PBE+U run on InNiF5 (Cmcm, #63) finished: lattice parameter along the a axis = 3.889 Å, b = 10.43 Å, c = 10.27 Å
PBE+D3(BJ) run on InScSe2Te (R3m, #160) (remark: doubtful) finished: average high-frequency dielectric constant = 13.69, long-wavelength index of refraction (isotropic average) = 3.699
DFT (r2SCAN) run on Li2MnC2O6 (P21/c) finished: largest single-site spin moment (m_max) = 4.570 μB
AM05 run on Ga2Sb2S3Te2Se, sheet finished: calculated band gap E_g = 0.69 eV
DFT (PBEsol) run on Re2VAl (F-43m, #216), +1.5% [001] uniaxial strain finished: density of states at the Fermi energy = 0.934 states/eV per atom, Fermi velocity averaged over the Fermi surface = 3.715 10⁵ m/s, strain energy E_s = 0.984 meV/atom, uniaxial normal stress (compression negative) = 1.623 GPa
DFT (PBE) run on full-Heusler InFeCo2 finished: largest single-site spin moment (m_max) = 2.830 μB, Poisson's ratio (Hill) = 0.323, longitudinal wave velocity of the polycrystalline aggregate = 5.227 km/s, polycrystalline shear wave velocity = 2.670 km/s, Debye characteristic temperature from elastic data = 375.6 K
HSE06@PBE run on SnGeSiO6 (P2, #3) finished: calculated smallest valence-to-conduction band gap at the same k-point = 4.556 eV
MACE-MPA-0 (machine-learned potential) run on Ga2InYO6 (P-3m1, #164) (remark: without LO-TO splitting) finished: maximum zone-center phonon frequency (no LO-TO splitting) = 671 cm⁻¹
SCAN run on AlYPAs (R3m, #160) finished: average volume per atom = 26.8 Å³/atom
WC run on ordered Si0.5Ge0.25Sn0.25 (P3m1, #156) finished: average volume per atom = 24.4 Å³/atom
PW91 run on CSi5 (P3m1, #156) finished: density of electronic states g(E) within roughly 0.2 eV on either side of the Fermi level = 0.105 states/eV per atom
DFT (PBEsol) run on AlScGa4In2Se12 (P1, #1) finished: longest Ga–X distance (X = first-shell neighbor) = 2.800 Å
DFT (PBE) run on GaNi4Nb9 (I4/mcm, #140) finished: average volume per atom = 15.9 Å³/atom
AM05 run on LiCaP (P-62m), -1% biaxial strain in the (0001) plane finished: directionally averaged hole effective mass (harmonic mean) = 0.314 m0, strain energy E_s = 1.308 meV/atom, direction-averaged in-plane stress σ_ip (positive for tension) = -1.088 GPa
DFT (PBEsol) run on Au3AgO2 (R-3m, #166), -0.75% isotropic strain within the (0001) plane finished: directionally averaged hole effective mass (harmonic mean) = 0.291 m0, strain energy E_s = 0.378 meV/atom, direction-averaged in-plane stress σ_ip (positive for tension) = -0.518 GPa
CHGNet 0.3.0 (machine-learned potential) run on W2GaCuO8 (P2, #3) finished: lowest zone-center optical phonon frequency (negative if imaginary) = 87.63 cm⁻¹